Simulation summary

Task: estimate the optB88-vdW result for Ir7Al (space group Fm-3m, No. 225).
Answer: density of states within about 0.4 eV of the Fermi level 0.811 states/eV per atom